First-principles data

When a surface Ga atom (bonded to 5 O; 1.7 Å below the adsorbate-free surface's top heavy atom) beside reacted GaEt3 (split into C4H10Ga (on O) and C2H5 (on Ga)) on bare β-Ga2O3 (010) surface (surface coverage 0.73 nm⁻²) is calculated with r2SCAN on r2SCAN+rVV10 geometries (remark: the surface is metastable, as it has a lower form; other products may be lower), the ground-state Bader charge of Ga is 1.94 e and the Ga Bader charge (core-hole state, incl. hole charge) is 2.31 e.

When an O atom (bonded to 3 In and 1 Ga at 2.08 to 2.28 Å) in non-crystalline In–Ga–Zn oxide with [In]:[Ga]:[Zn] = 3:1:1 (non-defective cell, melt-quench realization 5) is calculated with HSE06 on r2SCAN geometries (remark: such values missed their lab check; a learned potential made the glass), the ¹⁷O QCC (C_Q) is 2.12 MHz.